Sc2SbTe (R-3m, No. 166) by r2SCAN+rVV10 (remark: metallic, and in good metals electrons carry most of the heat) -> electronic thermal conductivity by Wiedemann Franz at 300 K (r2SCAN) 30 W/(m K), bulk over shear modulus 1.67, longitudinal sound speed 4.73 km/s, transverse sound speed 2.73 km/s, mean sound speed 3.03 km/s, Debye temperature 308 K, minimum lattice thermal conductivity 0.66 W/(m K)
Ti2AlN (R-3m, No. 166) by r2SCAN (remark: metallic, and in good metals electrons carry most of the heat) -> electronic thermal conductivity by Wiedemann Franz at 300 K 33 W/(m K), bulk over shear modulus 1.49, longitudinal sound speed 8.46 km/s, transverse sound speed 5.03 km/s, mean sound speed 5.57 km/s, Debye temperature 702 K, minimum lattice thermal conductivity 1.8 W/(m K) [observed: Ti2AlN (211 MAX phase, P63/mmc): longitudinal speed of sound 8700 m/s, transverse speed of sound 5100 m/s, Debye temperature 761 K (calorimetric)]